r²SCAN gives an O atom (bonded to 1 In and 2 Zn; 2.84 Å from the defect) at an O vacancy holding one H (charge +1; as H on metal; the missing O was bonded to 1 Ga and 2 Zn; nearest metals Ga at 1.8 Å, Zn at 2.1 Å, Zn at 2.8 Å, In at 3.1 Å and Ga at 3.7 Å) in amorphous InGaZnO4 of low density (4.75 g/cm³) (remark: such values missed their lab check; a learned potential made the glass) an oxygen-17 quadrupolar coupling C_Q of 5.24 MHz and an asymmetry parameter of the nuclear quadrupole interaction of 0.44. r²SCAN predicts that an O atom (bonded to 1 In and 2 Zn; 3.70 Å from the defect) at an O vacancy holding one H (charge +1; as H on metal; the missing O was bonded to 3 In and 1 Zn; nearest metals In at 1.9 Å, In at 2.5 Å, Zn at 2.6 Å, In at 2.7 Å and In at 3.3 Å) in amorphous InGaZnO_x (In/Ga/Zn molar ratio 2/1/1) (remark: such values missed their lab check; a learned potential made the glass; includes a lasting rearrangement of the glass) has an oxygen-17 quadrupolar coupling C_Q of 4.03 MHz and an asymmetry parameter of the nuclear quadrupole interaction of 0.53. r2SCAN with semicore states predicts that an O atom (bonded to 3 In at 2.01 to 2.21 Å) in amorphous InGaZnO_x (In/Ga/Zn molar ratio 3/1/2) (quenched, defect-free, sample ID 5) (remark: such values missed their lab check; a learned potential made the glass) has an oxygen-17 quadrupolar coupling C_Q of 4.30 MHz. LAK on r2SCAN geometries predicts that an O atom (bonded to 1 In, 2 Ga and 1 Zn at 1.87 to 2.61 Å) in amorphous InGaZnO_x (In/Ga/Zn molar ratio 1/2/1) (quenched, defect-free, sample ID 4) (remark: such values missed their lab check; a learned potential made the glass) has an oxygen-17 quadrupolar coupling C_Q of 3.52 MHz. LAK on r2SCAN geometries predicts that an O atom (bonded to 1 Ga and 3 Zn; 3.94 Å from the defect) at interstitial H (charge -1; as H on metal; nearest metals Zn at 1.6 Å, Zn at 1.9 Å, Zn at 2.6 Å, Zn at 2.8 Å and Zn at 2.9 Å) in amorphous InGaZnO_x (In/Ga/Zn molar ratio 1/1/4) (remark: such values missed their lab check; a learned potential made the glass; usually not the lowest form at this charge; includes a lasting rearrangement of the glass) has an oxygen-17 quadrupolar coupling C_Q of 2.43 MHz. HSE06 on r2SCAN geometries gives an O atom (bonded to 3 In and 1 Ga; 3.60 Å from the defect) at an O vacancy (charge 0; the missing O was bonded to 3 In; nearest metals In at 1.7 Å, In at 1.9 Å, In at 2.6 Å, Ga at 3.4 Å and Ga at 3.5 Å) in amorphous indium-gallium oxide (1:1 In:Ga) (remark: such values missed their lab check; a learned potential made the glass) an oxygen-17 quadrupolar coupling C_Q of 2.08 MHz. LAK on r2SCAN geometries predicts that an O atom (of a hydroxyl; neighbours In at 2.14 Å (which has 5 O), In at 2.22 Å (6 O); H at 0.974 Å; 0.97 Å from the defect) at interstitial H (charge -1; as a hydroxyl; nearest metals In at 2.6 Å, In at 2.7 Å, In at 3.0 Å, Zn at 3.0 Å and In at 3.2 Å) in amorphous In-Ga-Zn oxide (In:Ga:Zn = 4:2:3) (remark: such values missed their lab check; a learned potential made the glass; metals trap two of the electrons, and in HSE06 such forms are almost never as stable as charge +1) has an oxygen-17 quadrupolar coupling C_Q of -6.13 MHz and an asymmetry parameter of the nuclear quadrupole interaction of 0.37. HSE06 on r2SCAN geometries gives an O atom (of a hydroxyl; neighbours Ga at 1.89 Å (which has 5 O), In at 2.22 Å (6 O); H at 0.995 Å; 0.99 Å from the defect) at interstitial H (charge +1; as a hydroxyl; nearest metals Ga at 2.4 Å, Ga at 2.5 Å, In at 2.6 Å, In at 2.9 Å and In at 3.1 Å) in amorphous indium-gallium oxide (1:2 In:Ga) (remark: such values missed their lab check; a learned potential made the glass; the sign means little, as η is near 1) an oxygen-17 quadrupolar coupling C_Q of 4.86 MHz and an asymmetry parameter of the nuclear quadrupole interaction of 0.85. r²SCAN predicts that an O atom (bonded to 1 In, 1 Ga and 2 Zn at 1.87 to 2.33 Å) in amorphous InGaZnO_x (In/Ga/Zn molar ratio 2/2/1) (quenched, defect-free, sample ID 6) (remark: such values missed their lab check; a learned potential made the glass) has an oxygen-17 quadrupolar coupling C_Q of 4.06 MHz and an asymmetry parameter of the nuclear quadrupole interaction of 0.76. HSE06 on r2SCAN geometries gives an O atom (bonded to 4 In; 3.19 Å from the defect) at an O vacancy (charge 0; the missing O was bonded to 3 In and 1 Zn; nearest metals In at 1.2 Å, Zn at 2.1 Å, In at 2.3 Å, In at 3.1 Å and In at 3.2 Å) in amorphous In-Zn oxide (In:Zn = 1:2) (remark: such values missed their lab check; a learned potential made the glass; the structure isn't a minimum in HSE06) an oxygen-17 quadrupolar coupling C_Q of 4.88 MHz. r²SCAN predicts that an O atom (bonded to 4 In at 2.09 to 2.40 Å) (the higher in coupling of 2 such) in amorphous In-Zn oxide (In:Zn = 5:1) (defect-free, quenched sample 2) (remark: such values missed their lab check; a learned potential made the glass) has an oxygen-17 quadrupolar coupling C_Q of 4.72 MHz and an asymmetry parameter of the nuclear quadrupole interaction of 0.17. HSE06 on r2SCAN geometries gives an O atom (bonded to 3 Ga at 1.86 to 1.90 Å) in amorphous In-Ga oxide (In:Ga = 1:5) (defect-free, quenched sample 2) (remark: such values missed their lab check; a learned potential made the glass) an oxygen-17 quadrupolar coupling C_Q of 4.91 MHz.